Simulation summary

Compound; Case; Theory; Remark; Result
amorphous SiO2 with 4.1 OH per 100 Å² of surface; "reaction O-H* + Ru(EtCp)2 → O-Ru(EtCp)* + EtCpH (Ru(EtCp)2 = bis(ethylcyclopentadienyl)ruthenium) at a full inhibitor layer of 1,2,4-triazole (bound by triazole + OH* → C2H2N3* + H2O; 3.4 per nm²), 1.45 nm² cell, gas at 10 Pa"; transition-state theory on r²SCAN+rVV10; "not checked against measurements; from a constrained structure, not a true saddle; one patch of a glass that a learned potential made; the slab has a lower form; with estimated vibrations"; "log10 of the first-order pre-exponential factor for reaction of the adsorbed species in s⁻¹ at 250 °C 11.1; lg(k/s⁻¹) for the reaction starting from the adsorbed state, 250 °C -47.7"
amorphous Si3N4 with 4.3 NH2 and 4.3 NH per 100 Å² of surface; "reaction [C2H3O2]* + Hf(OiPr)4 → OiPr* + [C2H3O2]Hf(OiPr)3 (Hf(OiPr)4 = tetraisopropoxohafnium) at a full inhibitor layer of acetic acid (bound by AcOH + NH2* → C2H3O2* + NH3; 4.3 per nm²), 1.16 nm² cell, gas at 10 Pa"; transition-state theory on r²SCAN+rVV10; "not checked against measurements; crowded by its periodic images; its edge-sharing tetrahedra may be unusually reactive; one patch of a glass that a learned potential made; the slab has a lower form; with estimated vibrations"; "log10 of the first-order pre-exponential factor for reaction of the adsorbed species in s⁻¹ at 250 °C 13.1; lg(k/s⁻¹) for the reaction starting from the adsorbed state, 250 °C -10.7"
bare TiN(100); "reaction MoF6 → MoF6* (between the inhibitors) at a full inhibitor layer of aniline (bound by aniline → C6H6N* + ½ H2; 4.5 per nm²), 1.78 nm² cell, gas at 10 Pa"; transition-state theory on r²SCAN+rVV10; "not checked against measurements; from a constrained structure, not a true saddle; the adsorbed precursor is ionized, so this holds only at about one per cell; the top may be a constrained point on the way into the layer; with estimated vibrations"; "log10 of the first-order pre-exponential factor for reaction of the adsorbed species in s⁻¹ at 400 °C 12.2; lg(k/s⁻¹) for the reaction starting from the adsorbed state, 400 °C 1.0"
clean (0001) surface of ruthenium; "reaction Ru(tmm)(CO)3 → Ru(tmm)(CO)2* + CO* (Ru(tmm)(CO)3 = tricarbonyl(trimethylenemethane)ruthenium) at a full inhibitor layer of acetic acid (bound by AcOH → C2H3O2* + ½ H2; 7.6 per nm²), 1.57 nm² cell, gas at 10 Pa"; transition-state theory on r²SCAN+rVV10; "not checked against measurements; a surface atom is drawn up, over an unknown barrier; from a constrained structure, not a true saddle; its electronic state is in doubt; other bonds change too; with estimated vibrations"; "log10 of the first-order pre-exponential factor for reaction of the adsorbed species in s⁻¹ at 250 °C 12.5; lg(k/s⁻¹) for the reaction starting from the adsorbed state, 250 °C -45.4"
clean (111) surface of copper; "reaction Ru(EtCp)2 → Ru(EtCp)* + EtCp* (Ru(EtCp)2 = bis(ethylcyclopentadienyl)ruthenium) at a full inhibitor layer of hexanethiol (bound by HexSH → C6H13S* + ½ H2; 6.1 per nm²), 1.48 nm² cell, gas at 10 Pa"; transition-state theory on r²SCAN+rVV10; "not checked against measurements; from a constrained structure, not a true saddle; the inhibitors move aside, over an unknown barrier; with estimated vibrations"; "log10 of the first-order pre-exponential factor for reaction of the adsorbed species in s⁻¹ at 250 °C 13.9; lg(k/s⁻¹) for the reaction starting from the adsorbed state, 250 °C -96.4"
clean (110) surface of tungsten; "reaction PhSH → S* + C6H5* + H* (in which further bonds part too; PhSH = benzenethiol), 1.13 nm² cell, gas at 10 Pa"; transition-state theory on r²SCAN+rVV10; "this method missed its lab check on sticking probabilities; a lower path may exist; with estimated vibrations"; "log10 of the first-order pre-exponential factor for reaction of the adsorbed species in s⁻¹ at 250 °C 13.0; lg(k/s⁻¹) for the reaction starting from the adsorbed state, 250 °C 7.8"
clean (110) surface of molybdenum; "reaction MoCp2H2 → MoH(C5H5)2* + H* (MoCp2H2 = bis(cyclopentadienyl)dihydridomolybdenum) at a full inhibitor layer of aniline (bound by aniline → C6H6N* + ½ H2; 2.6 per nm²), 1.54 nm² cell, gas at 10 Pa"; transition-state theory on r²SCAN+rVV10; "not checked against measurements; a spectator ligand has slipped on or left its metal; from a constrained structure, not a true saddle; the inhibitors move aside, over an unknown barrier; with estimated vibrations"; "log10 of the first-order pre-exponential factor for reaction of the adsorbed species in s⁻¹ at 250 °C 11.6; lg(k/s⁻¹) for the reaction starting from the adsorbed state, 250 °C -14.8"
H-capped silicon (100)-(2×1) surface, one H on each atom of the dimers; reaction Si-H* + BuSH → Si-SBu* + H2 (BuSH = butanethiol), 1.18 nm² cell, gas at 10 Pa; transition-state theory on r²SCAN+rVV10; "this method missed its lab check on sticking probabilities; with estimated vibrations"; "log10 of the first-order pre-exponential factor for reaction of the adsorbed species in s⁻¹ at 250 °C 12.0; lg(k/s⁻¹) for the reaction starting from the adsorbed state, 250 °C -2.8"
amorphous Al2O3 with 7.2 OH per 100 Å² of surface; reaction HfCl4 → HfCl3* + Cl*, 1.11 nm² cell, gas at 10 Pa; transition-state theory on r²SCAN+rVV10; "this method missed its lab check on sticking probabilities; includes a surface proton's move; one patch of a glass that a learned potential made; other bonds change too; the slab has a lower form"; "log10 of the first-order pre-exponential factor for reaction of the adsorbed species in s⁻¹ at 250 °C 12.7; lg(k/s⁻¹) for the reaction starting from the adsorbed state, 250 °C 11.0"
amorphous HfO2 with 6.7 OH per 100 Å² of surface; reaction O-H* + Ru(chd)(CO)3 → O-Ru(CO)3(chd·H)* (Ru(chd)(CO)3 = tricarbonyl(1,3-cyclohexadiene)ruthenium), 1.19 nm² cell, gas at 10 Pa; transition-state theory on r²SCAN+rVV10; "this method missed its lab check on sticking probabilities; a lower path may exist; one patch of a glass that a learned potential made; with estimated vibrations"; "log10 of the first-order pre-exponential factor for reaction of the adsorbed species in s⁻¹ at 250 °C 12.8; lg(k/s⁻¹) for the reaction starting from the adsorbed state, 250 °C -8.8"